compound, case, theory, remark, result
"thermal ALD of Ir on Ir(211) from Ir(CH2CHCHCH2)Cp, then NH3", "doses: 10 Pa for 2 s then 100 Pa for 10 s, with 5 s purges", a mean-field microkinetic model on optB88-vdW//rev-vdW-DF2 (worse than guessing on published processes), "this model missed its lab check; every site acts as a step edge in the model; the precursor already loosens a ligand as it lands; the model has no sink for the precursor's carbon, so any that stays limits growth; unlimited, CVD-like growth from an endless supply of gas, with solid C favoured", net Ir growth per cycle at 100 °C 0.39 atoms/nm²
IrCl3/SiH3CH3 thermal ALD process for IrSi on Si-terminated IrSi(011) (b < a < c), "doses: 10 Pa for 2 s then 100 Pa for 10 s, with 5 s purges", a mean-field microkinetic model on rev-vdW-DF2 (worse than guessing on published processes), "this model missed its lab check; growth from the precursor alone may be false; some by-products' volatility is assumed; saturation is unsure, as dense layers rebuild the surface; no growth of IrSi, with solid C favoured; that may be false, as this functional puts deposition too far uphill; not yet steady; growth may be false, as a reactant would probably just condense", net Ir growth per cycle at 100 °C 0.057 atoms/nm²; net Si growth per cycle at 100 °C 0.00 atoms/nm²